Calculations on a carbon dopant on a silicon site complexed with an interstitial hydrogen atom in zinc blende Si0.5Ge0.5 (an ordered alloy, charge 0, spin 1/2, about C3v symmetry, nucleus: Ge with 4 Si at 2.39 to 2.40 Å, 3.65 Å from the atom with the most spin, mean of 3 alike) with PBEsol on HSE06 geometries (remark: the isotropic part lacks core polarization) yield a ⁷³Ge Fermi contact hyperfine interaction of -14.9 MHz and a ⁷³Ge dipolar hyperfine constant T (A∥ = a_iso + 2T) of -1.45 MHz.

With HSE06, we obtain for interstitial germanium in diamond-cubic Ge [Fd-3m] (at the measured lattice, charge +1, spin 1/2, about Cs symmetry, nucleus: Ge with 4 Ge at 2.43 to 2.50 Å, 3.63 Å from the atom with the most spin) (remark: this charge is never the stable one; the isotropic part lacks core polarization) a ⁷³Ge Fermi contact hyperfine interaction of -23.9 MHz and a ⁷³Ge dipolar hyperfine constant T (A∥ = a_iso + 2T) of -3.56 MHz.

Calculations on a germanium dopant on a silicon site complexed with a missing oxygen atom in alpha-quartz SiO2 [P3_221] (charge +1, spin 1/2, about C1 symmetry, nucleus: Ge with 3 O at 1.75 Å, part of the defect and with the most spin) with DD-PBE0 on HSE06 geometries (remark: this charge is never the stable one; the isotropic part lacks core polarization) yield a ⁷³Ge Fermi contact hyperfine interaction of -672 MHz and a ⁷³Ge dipolar hyperfine constant T (A∥ = a_iso + 2T) of -24.2 MHz.

With DD-PBE0 on HSE06 geometries, we obtain for a germanium dopant on an aluminum site complexed with a missing aluminum atom in α-Al2O3 (charge 0, spin 1, about C1 symmetry, nucleus: Ge with 6 O at 1.84 to 1.95 Å, part of the defect, 3.81 Å from the atom with the most spin) (remark: the ground state is unsure; the isotropic part lacks core polarization) a ⁷³Ge Fermi contact hyperfine interaction of 0.17 MHz and a ⁷³Ge dipolar hyperfine constant T (A∥ = a_iso + 2T) of -0.03 MHz.

Calculations on an interstitial germanium atom in diamond cubic Si [Fd-3m] (charge +1, spin 1/2, about C3v symmetry, nucleus: Ge with 7 Si at 2.46 to 2.71 Å, part of the defect and with the most spin) with DD-PBE0 on HSE06 geometries (remark: this charge is never the stable one; probably depends on the cell's size; the isotropic part lacks core polarization) yield a ⁷³Ge Fermi contact hyperfine interaction of -2.41 MHz and a ⁷³Ge dipolar hyperfine constant T (A∥ = a_iso + 2T) of -8.65 MHz.

Calculations on a vacancy of Ge in rutile GeO2 [P42/mnm] (charge -2, spin 1, about Ci symmetry, nucleus: Ge with 6 O at 1.87 to 1.94 Å, 3.27 Å from the atom with the most spin, mean of 2 alike) with r2SCAN on HSE06 geometries (remark: the isotropic part lacks core polarization) yield a ⁷³Ge Fermi contact hyperfine interaction of 0.90 MHz and a ⁷³Ge dipolar hyperfine constant T (A∥ = a_iso + 2T) of -0.04 MHz.

Calculations on a germanium dopant on a nitrogen site in wurtzite GaN (charge 0, spin 1/2, about C1 symmetry, nucleus: Ge with 4 Ga at 2.24 to 2.33 Å, part of the defect and with the most spin) with PBEsol on HSE06 geometries (remark: the isotropic part lacks core polarization) yield a ⁷³Ge Fermi contact hyperfine interaction of 0.49 MHz and a ⁷³Ge dipolar hyperfine constant T (A∥ = a_iso + 2T) of -24.4 MHz.

Calculations on a germanium dopant on a gallium site complexed with a missing gallium atom in monoclinic Ga2O3 (charge -1, spin 1/2, on the Ga site with 4 O at a mean 1.84 Å and the Ga site with 4 O at a mean 1.84 Å, about Cs symmetry, nucleus: Ge with 6 O at 1.84 to 1.95 Å, part of the defect, 3.82 Å from the atom with the most spin) with DD-PBE0 on HSE06 geometries (remark: this charge is never the stable one; the isotropic part lacks core polarization) yield a ⁷³Ge Fermi contact hyperfine interaction of 0.22 MHz and a ⁷³Ge dipolar hyperfine constant T (A∥ = a_iso + 2T) of -0.05 MHz.